Simulation summary

hexagonal close-packed metallic lithium | PBEsol+U+SOC | average DOS within approximately ±0.2 eV of the Fermi level 0.493 states/eV per atom
PtNi2CuCo4 (space group P4mm) | MACE-MPA-0 (machine-learned potential) | B_0 198 GPa
Ta3Fe5 (space group Cmmm) | DFT-PBEsol | reflectance (589 nm) 59.99 % | RI at 589 nm 4.650 | Im(ñ) at 589 nm 3.816 | RI at 193 nm 1.202 | Im(ñ) at 193 nm 2.837
NiCo4Ge2 (space group R-3m), +0.75% biaxial strain in the (0001) plane | DFT-r2SCAN | average DOS within approximately ±0.2 eV of the Fermi level 0.543 states/eV per atom | spin polarization near the Fermi level 6.63 % | highest spin magnetic moment among all atomic sites 1.329 μ_B
ZrVGe (space group I4/mmm) | DFT-r2SCAN | average DOS within approximately ±0.2 eV of the Fermi level 0.494 states/eV per atom
C8H6CrO4 (space group P-1) | DD-RSH-CAM | calculated lowest direct band-gap energy E_dir 6.043 eV
Ti2Ir2Zn (space group P4/mbm) | AM05 (remark: doubtful: it includes the strain energy of another functional's geometry) | ΔE_f -0.56 eV per atom
SrCaSn2O6 (space group P4/mmm) | mTASK | median photon energy of the optical transitions 11.46 eV
RbMgIrCl6 (space group P312) | DFT-r2SCAN (remark: doubtful) | conduction-band effective mass 5.59 m_0
cubic tantalum mononitride | DFT-r2SCAN | elastic constant C44 53.18 GPa | Poisson's ratio (Voigt–Reuss–Hill average) 0.352 | aggregate compressional wave velocity V_P 5.777 km s⁻¹ | polycrystalline transverse sound velocity 2.763 km s⁻¹ | Θ_D (elastic) 420.9 K
K3In2Br5 (space group I4/mmm), -2.4% biaxial strain in the (100) plane | DFT-PBEsol | volume per atom 33.8 Å^3/atom
La2NiCuSi4 (space group Amm2), -1.2% biaxial strain in the (001) plane | DFT-PBEsol | volume per atom 17.6 Å^3/atom